Calculated properties

hydroxylated monoclinic ZrO2 (-111) facet with 4.5 μ-OH groups per nm², N atom (in C10H31N5Ta; bonded to H, 2 C and Ta; donating an H bond to O) of reacted Ta(NMe2)5 (turned into C10H31N5Ta (with H from the slab, on O)), adsorbate coverage of 0.75 per nm²
functional: r2SCAN ΔSCF on r2SCAN+rVV10 geometries
remark: not checked against measurements; other products may be lower
N 1s core-level shift vs. N bonded to 2 C and Ta in gas-phase Ta(NMe2)5, averaged over 5 such atoms: 1.33 eV
ground-state (initial-state) contribution to the N 1s binding-energy shift relative to N bonded to 2 C and Ta in gaseous Ta(NMe2)5, averaged over 5 such atoms: 1.67 eV
ΔBE_FS(N 1s) vs. N bonded to 2 C and Ta in gas-phase Ta(N(CH3)2)5, averaged over 5 such atoms: -0.34 eV

h-BN, Be_B, at the measured lattice, charge -1, atom: N with 2 B at 1.40 Å and 1 Be at 1.55 Å, 1.5 Å from the defect
functional: HSE06 ΔSCF on r2SCAN geometries
remark: such values missed their lab check
N 1s binding energy shift with respect to the pristine bulk: -2.53 eV

hydroxylated (010) face of beta-Ga2O3 bearing 5.8 terminal and 5.8 bridging OH groups per square nanometer, N atom (in H3N2; bonded to H and N, and to Ga of the surface; accepting an H bond from O) of the adsorbed product of the step OH* + N2H4 → NHNH2* + H2O, adsorbate coverage of 0.73 per nm²
functional: HSE06 ΔSCF on r2SCAN+rVV10 geometries
remark: not checked against measurements; the product may have lower forms
ΔEB(N 1s) relative to N coordinated by 2 H and one N in N2H4 gas: -2.27 eV

(001)-oriented anatase TiO2 after surface hydroxylation (4.7 × 10¹⁴ terminal OH groups/cm²), N atom (in C5H9N2, which has no bond to the surface; bonded to 3 C; one of 2 alike) of reacted 1,3-dimethylimidazol-2-ylidene (turned into C5H9N2 (with H from the slab, with no bond to the surface)), adsorbate coverage of 0.78 per nm²
functional: HSE06 ΔSCF on r2SCAN+rVV10 geometries
remark: not checked against measurements; the real surface's full reconstruction is left out; other products may be lower
N 1s core-level shift vs. N bonded to 3 C in gas-phase 1,3-dimethylimidazol-2-ylidene: 2.12 eV